Calculated properties

At the HSE06 level, SrMgTi2N4 in P4mm shows a calculated Eg of 1.9 eV.